crystal & system & method & mean distance to the nearest neighbour [Å] & distance between the film's outermost nuclei [Å] & shortest distance between two atoms [Å] \\
\hline
chalcopyrite silver gallium selenide & (110)-oriented surface, film 4.2 angstroms in thickness & PBEsol & 2.405 & 3.259 & 2.365 \\